Simulation summary

- single Ga adatom on a free-standing pristine 1T-SnS$_2$ monolayer: HSE06+rVV10 on r2SCAN+rVV10 geometries (remark: the same calculation in r2SCAN+rVV10 missed its lab check) E$_{sheet}$ + E$_{free}$ atom − E$_{sheet}$+atom at the most stable site 2.76 eV, E$_{TS}$ (through-sheet penetration, free atom = 0) 0.67 eV
- copper (Cu) (space group Fm$\bar{3}$m), pair of substitutional Cl and F atoms on the Cu sublattice, 108-site supercell, 4.86 Å apart, on lattice sites 4.37 Å apart, sharing no host neighbours: PBEsol on rescaled r2SCAN geometries (remark: the same calculation in r2SCAN missed its lab check on indium's pairs in Cu and Ag) binding energy (positive for attraction) -0.015 eV
- one W atom on free-standing monolayer 1H-WS2 with a vacancy of one W and three of its S neighbours (cut from the upper face): rev-vdW-DF2 on r2SCAN+rVV10 geometries (remark: the same calculation in r2SCAN+rVV10 missed its lab check) E$_{sheet}$ + E$_{free}$ atom − E$_{sheet}$+atom at the most stable site 9.86 eV, energy of the lowest-energy site referenced to the adatom on the pristine sheet -8.24 eV
- one Mo atom on free-standing monolayer h-BN with a single B vacancy whose 3 rim atoms are replaced by O: RPBE on r2SCAN+rVV10 geometries (remark: the same calculation in r2SCAN+rVV10 missed its lab check) E$_{sheet}$ + E$_{free}$ atom − E$_{sheet}$+atom at the most stable site -0.19 eV, E$_{TS}$ (through-sheet penetration, free atom = 0) 3.14 eV, energy of the lowest-energy site referenced to the adatom on the pristine sheet 0.07 eV, transition-state energy of through-layer migration, adatom on the pristine layer as reference 3.01 eV
- free-standing h-BN monolayer with one B vacancy and one In adatom, at 2% biaxial tensile strain: HSE06+rVV10 on r2SCAN+rVV10 geometries (remark: the same calculation in r2SCAN+rVV10 missed its lab check) E$_{sheet}$ + E$_{free}$ atom − E$_{sheet}$+atom at the most stable site 6.35 eV, E$_{TS}$ (through-sheet penetration, free atom = 0) -5.72 eV
- one Hf atom on free-standing monolayer 1H-MoSe2 with one Mo vacancy: HSE06+rVV10 on r2SCAN+rVV10 geometries (remark: the same calculation in r2SCAN+rVV10 missed its lab check) E$_{sheet}$ + E$_{free}$ atom − E$_{sheet}$+atom at the most stable site 13.98 eV, E$_{TS}$ (through-sheet penetration, free atom = 0) -6.92 eV, energy of the lowest-energy site referenced to the adatom on the pristine sheet -11.77 eV, transition-state energy of through-layer migration, adatom on the pristine layer as reference -4.71 eV
- single Sc atom on unsupported graphene with a six-carbon hole (one ring) functionalized with H, one per rim atom on all 6 rim atoms: r2SCAN+rVV10 (remark: this method missed its lab check) E$_{sheet}$ + E$_{free}$ atom − E$_{sheet}$+atom at the most stable site 1.90 eV, E$_{TS}$ (through-sheet penetration, free atom = 0) -0.90 eV, relative energy of the deepest site (zero: Sc atom in its bulk) 2.30 eV, energy relative to bulk Sc at the transition state for passing through 3.29 eV, energy of the lowest-energy site referenced to the adatom on the pristine sheet -0.34 eV, transition-state energy of through-layer migration, adatom on the pristine layer as reference 0.65 eV
- Rh single atom on defective free-standing 1H-MoSe$_2$ monolayer with a seven-atom vacancy (1 Mo + its 6 Se neighbours): r2SCAN+rVV10 (remark: this method missed its lab check; includes a lasting relaxation of the sheet; the empty opening is metastable) E$_{sheet}$ + E$_{free}$ atom − E$_{sheet}$+atom at the most stable site 6.84 eV, relative energy of the deepest site (zero: Rh atom in its bulk) -1.06 eV, energy of the lowest-energy site referenced to the adatom on the pristine sheet -4.15 eV